gas-phase dissociative ionization e⁻ + ZnEt2(NCMe) → ZnEt2 + MeCN⁺ + 2 e⁻, NCMe: acetonitrile; ωB97M-V//ωB97X-D3(BJ) (remark: not checked against measurements); thermodynamic threshold energy at 0 K 12.08 eV
the gas-phase dissociative ionization e⁻ + TaO(NH2)2 → TaO(NH2) + NH2⁺ + 2 e⁻; CCSD(T)//ωB97X-D3(BJ) (remark: not checked against measurements); thermodynamic threshold energy at 0 K 15.63 eV
gas-phase dissociative ionization e⁻ + InCl(OMe) → InCl + OCH3⁺ (rearranged) + 2 e⁻; CCSD(T)//ωB97X-D3(BJ) (remark: not checked against measurements); thermodynamic threshold energy at 0 K 8.17 eV
the gas-phase dissociative ionization e⁻ + NbCl4(NHMe) → NbCl4⁺ + NHMe + 2 e⁻; ωB97M-V//ωB97X-D3(BJ) (remark: not checked against measurements); thermodynamic threshold energy at 0 K 10.43 eV
the gas-phase ion-pair formation e⁻ + SiHEt3 → SiEt3⁺ + H⁻ + e⁻; r²SCAN-D4//ωB97X-D3(BJ) (remark: not checked against measurements); thermodynamic threshold energy at 0 K 9.19 eV
gas-phase ion-pair formation e⁻ + MoCp(NH2) → MoCp⁺ + NH2⁻ + e⁻; ωB97M-V//ωB97X-D3(BJ) (remark: not checked against measurements); thermodynamic threshold energy at 0 K 9.32 eV
dissociative electron attachment to gas-phase PtCl(CO)$_2$ yielding Cl⁻ and Pt(CO)$_2$; r²SCAN-D4//ωB97X-D3(BJ) (remark: not checked against measurements); thermodynamic threshold energy at 0 K -1.26 eV
gas-phase ion-pair formation e⁻ + IrMe3 → IrMe2⁺ + CH3⁻ + e⁻; PBE0-D3(BJ)//ωB97X-D3(BJ) (remark: not checked against measurements; includes a large, rough spin-orbit shift); thermodynamic threshold energy at 0 K 10.55 eV
dissociative electron capture by gaseous SiBrI to give SiBr⁻ and atomic iodine; CCSD(T)//ωB97X-D3(BJ) (remark: not checked against measurements); thermodynamic threshold energy at 0 K 1.46 eV
gas-phase DEA channel CHF$_2$CF$_2$CH$_2$F + e⁻ → CHF$_2$CF$_2$ + CH$_2$F⁻, parent molecule: 1,1,2,2,3-pentafluoropropane; B2GP-PLYP-D3(BJ)//ωB97X-D3(BJ) (remark: not checked against measurements); thermodynamic threshold energy at 0 K 3.84 eV
the gas-phase ion-pair formation e⁻ + AsH2(NEt2) → AsH2⁻ + NEt2⁺ (rearranged) + e⁻; CCSD(T)//ωB97X-D3(BJ) (remark: not checked against measurements); thermodynamic threshold energy at 0 K 6.14 eV
the gas-phase dissociative ionization e⁻ + SiI(NMe2) → SiI + NMe2⁺ + 2 e⁻; ωB97M-V//ωB97X-D3(BJ) (remark: not checked against measurements; a ground state's spin is unsure; the ion is taken intact, though it has a lower isomer); thermodynamic threshold energy at 0 K 12.78 eV
the gas-phase dissociative electron attachment e⁻ + SnH2(OMe) → SnH2⁻ + OCH3; ωB97M-V//ωB97X-D3(BJ) (remark: not checked against measurements); thermodynamic threshold energy at 0 K 0.98 eV
gas-phase dissociative ionization e⁻ + HfBr(NMe2)3 → HfBr(NMe2)2 + NMe2⁺ + 2 e⁻; r²SCAN-D4//ωB97X-D3(BJ) (remark: not checked against measurements; a ground state's spin is unsure; the ion is taken intact, though it has a lower isomer); thermodynamic threshold energy at 0 K 12.60 eV
the gas-phase dissociative ionization e⁻ + MoOCl2 → MoOCl⁺ + Cl + 2 e⁻; CCSD(T)//ωB97X-D3(BJ) (remark: not checked against measurements; some of this molecule's thresholds have a large triples correction); thermodynamic threshold energy at 0 K 12.69 eV
dissociative electron ionisation of an isolated CrOBr$_2$ molecule into CrOBr⁺, atomic bromine and 2 outgoing electrons; PBE0-D3(BJ)//ωB97X-D3(BJ) (remark: not checked against measurements; a ground state's spin is unsure); thermodynamic threshold energy at 0 K 12.13 eV
gas-phase electron-impact dissociative ionization e + PO(OH)$_2$ → PO(OH)⁺ + OH + 2e; ωB97M-V//ωB97X-D3(BJ) (remark: not checked against measurements); thermodynamic threshold energy at 0 K 13.22 eV
ion-pair production in the gas phase (e + BCl$_2$(NH$_3$) → BCl(NH$_3$)⁺ + Cl⁻ + e); B2GP-PLYP-D3(BJ)//ωB97X-D3(BJ) (remark: not checked against measurements); thermodynamic threshold energy at 0 K 7.27 eV
the gas-phase ion-pair formation e⁻ + SnMe3(NMe2) → SnMe3⁺ + NMe2⁻ + e⁻; ωB97M-V//ωB97X-D3(BJ) (remark: not checked against measurements); thermodynamic threshold energy at 0 K 8.54 eV
the gas-phase dissociative electron attachment e⁻ + AsH2(SH) → AsH2⁻ + SH; PBE0-D3(BJ)//ωB97X-D3(BJ) (remark: not checked against measurements); thermodynamic threshold energy at 0 K 1.41 eV
dissociative electron attachment to gas-phase AlFI yielding I⁻ and AlF; ωB97M-V//ωB97X-D3(BJ) (remark: not checked against measurements); thermodynamic threshold energy at 0 K -1.71 eV
gas-phase dissociative ionization e⁻ + AlHPh → AlPh + H⁺ + 2 e⁻; PBE0-D3(BJ)//ωB97X-D3(BJ) (remark: not checked against measurements); thermodynamic threshold energy at 0 K 15.64 eV
the gas-phase dissociative electron attachment e⁻ + Si(O)MeCl → Si(O)Me⁻ + Cl; B2GP-PLYP-D3(BJ)//ωB97X-D3(BJ) (remark: not checked against measurements); thermodynamic threshold energy at 0 K 2.70 eV
gas-phase dissociative ionization e⁻ + Ga(OMe)2 → Ga(OMe) + OCH3⁺ (rearranged) + 2 e⁻; CCSD(T)//ωB97X-D3(BJ) (remark: not checked against measurements); thermodynamic threshold energy at 0 K 8.70 eV
the gas-phase ion-pair formation e⁻ + Al(tBu)2 → Al(tBu)⁺ + tBu⁻ + e⁻; ωB97M-V//ωB97X-D3(BJ) (remark: not checked against measurements); thermodynamic threshold energy at 0 K 8.28 eV
dissociative electron capture by gaseous Si(SiH$_3$)Cl to give Si(SiH$_3$)⁻ and atomic chlorine; CCSD(T)//ωB97X-D3(BJ) (remark: not checked against measurements); thermodynamic threshold energy at 0 K 2.51 eV
the gas-phase dissociative electron attachment e⁻ + TaCpCl4 → TaCl4 + Cp⁻; r²SCAN-D4//ωB97X-D3(BJ) (remark: not checked against measurements); thermodynamic threshold energy at 0 K 1.05 eV
gas-phase ion-pair formation e⁻ + SiMe2F2 → SiMeF2⁺ + CH3⁻ + e⁻; CCSD(T)//ωB97X-D3(BJ) (remark: not checked against measurements); thermodynamic threshold energy at 0 K 11.79 eV
gas-phase dissociative ionization e⁻ + RuMeCl2 → RuMeCl + Cl⁺ + 2 e⁻; B2GP-PLYP-D3(BJ)//ωB97X-D3(BJ) (remark: not checked against measurements; a ground state's spin is unsure); thermodynamic threshold energy at 0 K 16.53 eV
the gas-phase ion-pair formation e⁻ + PdOF → PdO⁺ + F⁻ + e⁻; PBE0-D3(BJ)//ωB97X-D3(BJ) (remark: not checked against measurements); thermodynamic threshold energy at 0 K 9.39 eV
the gas-phase dissociative ionization e⁻ + GaOI → GaI⁺ + O + 2 e⁻; B2GP-PLYP-D3(BJ)//ωB97X-D3(BJ) (remark: not checked against measurements); thermodynamic threshold energy at 0 K 12.33 eV
gas-phase ion-pair formation e⁻ + GaMe2(NHMe) → GaMe2⁻ + NHMe⁺ (rearranged) + e⁻; ωB97M-V//ωB97X-D3(BJ) (remark: not checked against measurements); thermodynamic threshold energy at 0 K 8.62 eV